Computed values

decomposition of adsorbed SiBr$_{2}$I to adsorbed SiBrI and adsorbed Br on silicon-terminated TiSi(210) (indexed with b < c < a); RPBE//rev-vdW-DF2 (remark: not checked against measurements); Δ$_{r}$E for separately adsorbed species: -0.17 eV
Si(110) with a monolayer of H (one on each outermost Si atom), etch step (*Si)(*SiH)SiCl2 + Cl2(g) → (*SiH)SiCl3 + *SiCl (Cl2 breaking the Si-Si back bond; once the site has reacted with 1 HCl), A$_{cell}$ = 1.25 nm²; r2SCAN+rVV10; out-of-plane dipole change per cell at the transition state (relative to the surface before reaction, positive outwards): -0.06 e Å; change in outward dipole moment per cell from the initial surface to the adsorbed products: -0.14 e Å
reaction AlH3(N(CH3)3)* → AlH2(N(CH3)3)* + H* on Al/Sc-terminated Al3Sc(111) precovered with 6.9 Cl per nm², slab cell with a surface area of 1.16 nm²; RPBE//rev-vdW-DF2 (remark: an adsorbed state may be short-lived; it may split as it lands); activation barrier relative to the adsorbed reactant: 0.29 eV
hafnium diboride in P6/mmm, diffusion of interstitial ruthenium; PBEsol on r2SCAN geometries (remark: not checked against measurements; may not be converged with the cell's size); dissolution energy of Ru at the rate-limiting saddle point (reference: bulk ruthenium): 12.18 eV
an isolated pair of neutral Co and Re atoms, lowest electronic state found, spin-unrestricted; scalar-relativistic ωB97M-V (remark: unlike r2SCAN's); net number of unpaired electrons at 1.5 Å: 2; net number of unpaired electrons at 1.8 Å: 6
amorphous In-Ga-Zn oxide (In:Ga:Zn = 1:1:4), Zn atom (bonded to 4 O; 3.68 Å from the defect) at an O vacancy holding one H (charge +1; as H on metal; the missing O was bonded to 1 Ga and 2 Zn; nearest metals Zn at 1.9 Å, Ga at 1.9 Å, Zn at 2.3 Å, Zn at 3.5 Å and In at 3.6 Å); DFT-r2SCAN (remark: such values missed their lab check; a learned potential made the glass); zinc-67 quadrupolar coupling C_Q: -10.7 MHz; electric-field-gradient (EFG) asymmetry η: 0.87
pristine Mo(110), diethylzinc adsorbed on a full inhibitor layer of aniline (bound by aniline → C6H6N* + ½ H2; 2.6 per nm²), in-plane cell area 1.54 nm²; transition-state theory on optB88-vdW//r2SCAN+rVV10 (remark: not checked against measurements; its electronic state is in doubt; with estimated vibrations); Arrhenius activation energy for molecular desorption (250 °C): 0.58 eV; log10(k$_{des}$/s⁻¹) for molecular desorption at 150 °C: 10.0; log10(k$_{des}$/s⁻¹) for molecular desorption at 250 °C: 11.4; log10(k$_{des}$/s⁻¹) for molecular desorption at 350 °C: 12.2
gallium nitride, silver on the gallium site; DFT-HSE06; ZPL (e⁻ capture at q = -1): 1.38 eV; Franck–Condon shift for electron capture at charge -1: 0.42 eV; mean phonon energy of the q → q − 1 electron-capture transition with q = -1: 68 meV; S (Huang–Rhys, lower bound) for e⁻ capture at q = -1: 6.1; classical barrier for nonradiative electron capture in the -1 charge state: 0.56 eV; emission maximum assuming radiative electron capture by a center of charge -1: 0.97 eV
the gas-phase dissociation AlMe2(acac) → AlMe2 + acac, acac: acetylacetonato; r2SCAN-D4//ωB97X-D3(BJ) (remark: not checked against measurements); BDE at 0 K: 5.79 eV
indium gallium zinc oxide in R3m, gadolinium on the zinc site; DD-RSH-CAM (remark: a further charge may be stable; this method missed its lab check); max. stable charge state q: 1 e; lowest stable defect charge state: 0.00 e
aqueous C2H9N2⁺, singlet, protonated at amine N; ligand, in any protonation state: ethylenediamine; ωB97M-V/SMD//B3LYP-D4 with no outer waters; intrinsic atomic orbital (IAO) charge of the most negative donor atom: -0.72 e; charge of the most positive hydrogen atom in the intrinsic atomic orbital basis: 0.390 e
V_O in amorphous In-Ga-Zn-O (In:Ga:Zn = 3:2:1 at. ratio), E$_{F}$ at CBM, ½O$_{2}$ as reference state, 174-atom structure no. 5; DFT-r2SCAN (remark: a learned potential made the glass; not checked against measurements); sum of the lowest formation energy and the long-range migration barrier, charge +2: 3.31 eV
OH on P's site in free-standing monolayer phosphorene; rev-vdW-DF2 (remark: not checked against measurements); formation energy when neutral (from O2 gas, H2 gas and black P): -1.60 eV; formation energy when neutral (with P from the monolayer itself and the rest from the elements): -1.50 eV
amorphous Si3N4 with 4.3 NH2 and 4.3 NH per nm², reaction N-H* + MoO2Cl2 → N-MoO2Cl* + HCl at a full inhibitor layer of benzotriazole (bound by benzotriazole + NH2* → C6H4N3* + NH3; 3.4 per nm²), 1.16 nm² cell; r2SCAN+rVV10 (remark: an unconfirmed saddle; one patch of a glass that a learned potential made; the slab has a lower form); reacting Mo-N distance at the transition state: 2.03 angstrom; reacting N-H distance at the transition state: 1.44 angstrom; reacting Mo-Cl distance at the transition state: 2.91 angstrom; reacting H-Cl distance at the transition state: 1.47 angstrom
Hf in place of one Ni atom in the top plane of the Ni-terminated δ-Ni2Si(100) surface, axes b < a < c; RPBE on rescaled rev-vdW-DF2 geometries (remark: the same calculation in rev-vdW-DF2 missed its lab check on pure metals; the clean slab may be magnetic); substitution energy of Hf for Ni relative to solid Hf and ferromagnetic bulk Ni: 0.29 eV
methyl-terminated amorphous SiO$_{2}$ with residual OH (2.8 Si-CH$_{3}$ and 1.4 OH per nm²), a model of SiOCH, MoO2Cl2 adsorbed on a full inhibitor layer of butylphosphonic acid (bound by BuPO3H2 + OH* → PC4H10O3* + H2O; 0.7 per nm²), in-plane cell area 1.45 nm²; optB88-vdW//r2SCAN+rVV10 (remark: not checked against measurements; one patch of a glass that a learned potential made; the slab may have a lower form); adsorption energy for molecular (undissociated) adsorption, negative if favourable: -0.98 eV
gas-phase dissociative ionization e⁻ + GaMe(AsH3) → GaMe⁺ + AsH3 + 2 e⁻; B2GP-PLYP-D3(BJ)//ωB97X-D3(BJ) (remark: not checked against measurements); thermochemical threshold E$_{th}$(0 K): 7.90 eV
α-germanium telluride, interstitial manganese atom; DFT-HSE06 (remark: a lower state may be missing; this method missed its lab check on levels); emission linewidth at 300 K for hole capture by the +1 charge state: 0.20 eV
bixbyite indium oxide, vanadium on the indium site, 6-coordinate In site, mean In–O bond length 2.19 Å, spin-only moments 1 μB (charge +1) and 2 μB (charge 0); HISS (remark: such values missed their lab check); vertical excitation energy from the defect level to the CBM, initial charge state 0: 2.37 eV
the aqueous cleavage of the Si-N bond of SiF3-NHSiH3 (a cluster model of silicon nitride) by F⁻ with NH4⁺, 3 further explicit waters, etchant at 1 mol/L, its parts already together, associative path; LC-ωPBE-D3(BJ)/SMD//B3LYP-D4 (remark: this method missed its lab check); G$_{rel}$ of the 4th intermediate (adduct, 25 °C, separated reactants as reference): -54.1 kJ mol⁻¹; Gibbs free energy of the fifth transition state (Si–N bond cleavage) relative to the separated reactants at 25 °C: -30.3 kJ mol⁻¹; relative free energy of the product complex (PC) at 25 °C, with the sum of the isolated reactants set to zero: -49.8 kJ mol⁻¹
a-InGaO (In:Ga = 3:1), In atom (neighbours O at 2.17, 2.24, 2.24, 2.24 and 2.31 Å; nearest metal Ga at 2.96 Å; 1.95 Å from the defect) with the most spin in its sphere at an O vacancy holding one H (charge 0; as H on metal; the missing O was bonded to 4 In; nearest metals In at 1.9 Å, In at 2.0 Å, In at 2.4 Å, In at 3.8 Å and In at 3.8 Å); DFT-r2SCAN (remark: not checked against measurements; a learned potential made the glass; it may ionize in a larger cell; this method's Ga and In couplings were 30 to 70% too small in two measured radicals; the isotropic part lacks core polarization; this form is never the stable one in HSE06); ¹¹⁵In isotropic hyperfine coupling constant: 3933 MHz; principal value of A(¹¹⁵In) with the smallest magnitude: 3871 MHz; ¹¹⁵In hyperfine coupling tensor principal component (intermediate in magnitude): 3873 MHz; strongest principal hyperfine coupling to the indium-115 nucleus: 4055 MHz
gas-phase dissociative electron attachment e⁻ + BH2(OEt) → BH2⁻ + OEt; PBE0-D3(BJ)//ωB97X-D3(BJ) (remark: not checked against measurements; a ground state's spin is unsure; a structure keeps a stray imaginary mode); thermochemical threshold E$_{th}$(0 K): 5.37 eV
amorphous In-Ga-Zn oxide (In:Ga:Zn = 1:3:6), O atom (neighbours Zn at 1.88 Å (which has 4 O), Zn at 1.94 Å (3 O), In at 2.11 Å (5 O), Zn at 2.41 Å (5 O); 3.21 Å from the defect) at an O vacancy (charge 0; the missing O was bonded to 1 Ga and 3 Zn; nearest metals Zn at 1.5 Å, Zn at 1.6 Å, Zn at 1.9 Å, Ga at 2.6 Å and Zn at 3.1 Å); LAK with a full core hole on r2SCAN geometries (remark: such values missed their lab check; a learned potential made the glass; includes a lasting rearrangement of the glass); O K-edge XAS onset shift vs. the same atom in the defect-free structure: -0.65 eV; shift of the intensity-weighted mean energy of the O K-edge absorption vs. the same atom with the defect absent: -0.03 eV
Sc-doped polar orthorhombic HfO$_{2}$ (Pca2₁) with Sc on 18.8% of cation sites and charge-compensating vacancies on 4.69% of O sites, zero pressure, one Hf$_{26}$Sc$_{6}$O$_{61}$ SQS; r2SCAN+rVV10 (remark: the polar phase is strongly distorted; a more distorted form of the stress-free polar phase is lower); cell volume divided by the number of cation sites: 32.93 Å3; average polar anion displacement relative to the fluorite structure: 0.194 angstrom